Compound & Symmetry & Case & Functional & Remark & Result \\
\hline
Ni2Si (dinickel silicide) & Pnma, #62 & vacancy-mediated migration of Na, Ni-substitutional, in a pair with V_Ni, axes chosen so that c > a > b & RPBE on r2SCAN geometries & the same calculation in r2SCAN missed its lab check & activation energy of diffusion at a fixed vacancy concentration 1.04 eV \\
an O vacancy near the interface of HfO2 on GaAs(110) & - & 4.2 Å into the amorphous HfO2 from interface 1, the upper (110) face of GaAs against HfO2, at a site bonded to 4 Hf & HSE06 & one site in one model & net spin moment (charge state -2) 0.00 μB; shortest distance across the vacancy, Hf-Hf (charge state -2) 3.07 Å; largest Hirshfeld spin of one atom, on Hf (charge state -2) 0.13 μB \\
diamond cubic Si & Fd-3m & Au on Si's site next to interstitial F, in its lowest form at each charge & DD-r2SCAN & the spin is unsure & relaxation volume (charge 0) 16.1 Å³; slope of the formation energy with tensile biaxial strain in the (001) plane (charge 0, minimum over orientations) -130 meV/%; slope of the formation energy with tensile biaxial strain in the (001) plane (charge 0, maximum over orientations) -119 meV/%; slope of the formation energy with tensile strain under uniaxial stress along [110] (charge 0, minimum over orientations) -113 meV/%; slope of the formation energy with tensile strain under uniaxial stress along [110] (charge 0, maximum over orientations) -10 meV/% \\
Ta-doped Σ9 (114)[1-10] symmetric tilt grain boundary of fcc Ir & - & area per solute atom of 1.25 nm² & PBEsol & the same calculation in r2SCAN missed its lab check & segregation energy from a substitutional site in bulk Ir (negative if bound) (most stable site) -0.67 eV \\
a-In-Zn-O (cation ratio In:Zn = 2:1) & - & In atom (neighbours O at 2.06, 2.09, 2.11, 2.20, 2.35 and 2.35 Å; nearest metal In at 2.99 Å; 2.77 Å from the defect) at interstitial H (charge +1; as a hydroxyl; nearest metals Zn at 2.4 Å, In at 2.8 Å, In at 2.8 Å, In at 2.9 Å and In at 3.2 Å) & r2SCAN & not checked against measurements; a learned potential made the glass; without the cell's charged background, about 0.2 eV higher per unit of positive charge; with the core hole its sign may differ & initial-state In 1s binding-energy shift (relative to its element's mean in the defect-free film) 0.08 eV; initial-state In 1s binding-energy shift (relative to the same atom without the defect) 0.27 eV \\
amorphous indium gallium zinc oxide with an atomic ratio of In:Ga:Zn = 4:1:1 & - & hydroxyl's O at an O vacancy holding two H (charge +2) & r2SCAN ΔSCF & a learned potential made the glass; without the cell's charged background, about 0.2 eV higher per unit of positive charge; some sites aren't minima in HSE06; some sites include a lasting rearrangement of the glass & core-level O 1s binding-energy shift (relative to its element's mean in the defect-free film, mean over 7 sites) 1.63 eV; core-level O 1s binding-energy shift (relative to its element's mean in the defect-free film, lowest of 7 sites) 1.24 eV; core-level O 1s binding-energy shift (relative to its element's mean in the defect-free film, highest of 7 sites) 2.02 eV \\
interstitial hydrogen in amorphous tin zinc oxide (Sn:Zn = 1:1) & - & sample #3, 155 atoms & HSE06 & a learned potential made the glass; not checked against measurements; the RPA puts such levels lower in energy & transition level below conduction band (+1/-1, between each charge's most stable site, counting only the hydride at -1) -1.11 eV; transition level below conduction band (+1/-1, between each charge's most stable site) -0.32 eV \\
vacuum-separated Hf0.5Zr0.5O2 (101) slab containing 6 cation planes and constructed from the tetragonal structure (space group P42/nmc) & - & indexed on a 3.6 × 3.6 × 5.2 Å cell, Hf and Zr in alternate planes, with 2 H2O taken up on each face, doped with 1 La for Hf and 1 interstitial H per 45 Å² cell, dopants in the middle layers & LDA on r2SCAN+rVV10 geometries & not checked against measurements; sensitive to the arrangement of H; its sign can depend on which middle layer the dopants took & change on doping in the vacuum-level step (face with the higher vacuum level before doping minus face with the lower vacuum level before doping) 0.64 eV \\
a free-standing (101) film of 6 cation layers cut from tetragonal (P42/nmc) ZrO2 & - & indexed on a 3.6 × 3.6 × 5.2 Å cell, bare, doped with 1 Mg for Zr and 1 O vacancy per 45 Å² cell, dopants in the middle layers & r2SCAN+rVV10 & not checked against measurements; the doped film is only metastable; includes a rearrangement of a face & solution energy (taking up rock-salt MgO and giving off monoclinic ZrO2) 1.399 eV per Mg; magnitude of the change on doping in the vacuum-level step 0.35 eV \\
C_O + H near the interface of amorphous HfO2 on amorphous In3GaZn2O8 & - & d_int = 0.5 Å (in a-In3GaZn2O8, from interface #1) & r2SCAN & one site in one model; one charge is only metastable; the glass itself may hold the carrier; the passivant doesn't stay bonded at the defect; includes a wider rearrangement of the stack; the same calculation in HSE06 missed its lab check & transition level above valence band of amorphous In3GaZn2O8 (+5/+4) 1.73 eV; transition level above valence band of amorphous In3GaZn2O8 (+3/-1) 1.49 eV \\
CuAl & C2/m & interstitial F next to a vacancy of Cu, vacancy on the 4i Cu site whose nearest neighbor is Al at 2.49 Å, cell with β = 125° & r2SCAN & not checked against measurements; a lower pair with a displaced host atom isn't counted & formation energy relative to that of F's most stable site (extreme Cu-rich limit, where a native defect costs no energy) 0.14 eV; formation energy relative to that of F's most stable site (extreme Al-rich limit, where a native defect costs no energy) 0.14 eV; formation energy relative to that of F's most stable site (chemical potentials midway between their two extremes) 0.14 eV \\
a regular Hf-O bond near the interface of HfO2/nitrided SiO2 on Si(001) & - & 1.1 Å into the amorphous SiO2 from interface 2, the first interface of SiO2 with HfO2, total charge 0, reaction: Hf-O + HF → Hf-F + H-O & RPBE + transition-state theory with a kT/h prefactor & one path at one site in one model; may include a change elsewhere in the stack; no saddle lies above both ends; not checked against measurements & log10 of the zero-point-corrected forward rate per second (at 125 °C) -12.6; log10 of the zero-point-corrected forward rate per second (at 400 °C) -1.9 \\
a-In-Zn-O (cation ratio In:Zn = 1:5) & - & In atom (bonded to 5 O; 3.38 Å from the defect) at an O vacancy with one H 2.7 Å away (charge -1; as H on metal; the missing O was bonded to 4 Zn; the metals nearest to the vacant site are Zn at 1.6 Å, Zn at 1.7 Å, Zn at 1.7 Å, Zn at 2.8 Å and Zn at 3.1 Å) & r2SCAN & such values missed their lab check, which had only other elements; a learned potential made the glass; metals trap two of the electrons, and in HSE06 such forms are almost never as stable as charge +1 & quadrupole coupling C_Q of ¹¹⁵In 368 MHz; field-gradient asymmetry η 0.83 \\
Si on Ga's site near the interface of amorphous SiO2 on amorphous InGaZnO4 & - & 1.8 Å into the amorphous InGaZnO4 from interface 2, at a site bonded to 5 O & HSE06 & one site in one model; shallow levels aren't counted & stable charge across the gap of amorphous InGaZnO4 1 e \\
monoclinic HfO2(001) after amination, with bridge-bonded NH2 at 3.8 nm⁻² and bridge-bonded OH at 3.8 nm⁻² & - & surface O atom (bonded to H and 2 Hf; accepting an H bond from O, donating an H bond to Cl; 0.3 Å below the adsorbate-free surface's top heavy atom) beside reacted HCl (split into Cl (on Hf) and H (on O)), at a coverage of 0.95/nm² & r2SCAN on r2SCAN+rVV10 geometries & the surface is metastable, as it has a lower form; other products may be lower & Bader charge of O (ground state) -1.42 e; Bader charge of O (with the core hole, counting its charge) -1.04 e \\
hafnium adatom on aluminum (100) & - & - & transition-state theory on r2SCAN+rVV10 & this method missed its lab check on barriers; the prefactor is assumed, and may be tenfold off & rate per path of exchange with a surface atom (25 °C) 1.9e+08 s⁻¹; rate per path of exchange with a surface atom (100 °C) 1.3e+09 s⁻¹; rate per path of exchange with a surface atom (250 °C) 1.1e+10 s⁻¹; rate per path of exchange with a surface atom (400 °C) 3.7e+10 s⁻¹ \\